r2SCAN meta-GGA predicts that orthorhombic Ba1 Ga3 Ni5 (space group Cmcm) has a resistivity–mean free path product along the worst axis of 30.8 ×10⁻¹⁶ Ω m².

r2SCAN+rVV10 predicts that orthorhombic Fr2 Mn1 Se2 (space group Ibam) has a valence-band separation Ev1 − Ev2 within the VBM spin channel of 0.00 eV.

r2SCAN meta-GGA predicts that A15 Ti3Pd has a spontaneous magnetization of 0.093 T and a spin polarization at the Fermi level of -1 %.

r2SCAN meta-GGA predicts that orthorhombic Co1 In2 Mg1 (space group Imm2) has a mean atomic volume of 20.4 A^3/atom.

r2SCAN+U gives tetragonal Ca1 Fe1 O10 Si4 (space group P4/ncc) a NN Si–O separation of 1.59 Å, a NN Fe–O separation of 2.00 Å and a NN Ca–O separation of 2.35 Å.

r2SCAN meta-GGA predicts that monoclinic Au2 Ca2 Mg1 (space group C2/m) has a density of electronic states at εF of 0.50 per eV per atom.

r2SCAN+rVV10 gives orthorhombic As1 Bi1 Sr1 (space group Cmcm) a volume-specific absorption cross-section σ_abs/V of a small sphere in H₂O (400–700 nm) of 30 μm²/μm³ and a volume-specific absorption cross-section σ_abs/V of a small sphere in H₂O (700–1350 nm) of 2.3 μm²/μm³.

r2SCAN+rVV10 gives tetragonal Ag1 In1 Sn1 Te4 (space group I-4) an E_form of -0.27 eV per atom.

r2SCAN+rVV10 shifted to the HSE06 gap predicts that monoclinic Ge1 Pt1 S3 (space group C2/m) has a n(589 nm) at 6° from the a axis of 2.77, an index of refraction at 589 nm almost perpendicular to the ab-plane of 2.99 and a refractive index n along [010] at λ = 589 nm of 3.06.

r2SCAN+rVV10 predicts that monoclinic Ag1 Cd1 Ga1 Te3 (space group Cm) has an elastic stiffness C44 of 18.1 GPa, an elastic stiffness C55 of 17.1 GPa, an elastic stiffness C66 of 10.7 GPa, an elastic stiffness C15 of -2.3 GPa, an elastic stiffness C25 of -5.1 GPa and an elastic stiffness C35 of 6.4 GPa.

r2SCAN meta-GGA gives monoclinic Mo1 Ru1 V3 (space group C2/m) a Ru NQCC (absolute value) of 18.1 MHz and a frequency of the uppermost Ru NQR line of 5.43 MHz.

r2SCAN meta-GGA gives tetragonal Ag1 Au2 Pd1 (space group P4/mmm) a compression modulus of 147 GPa.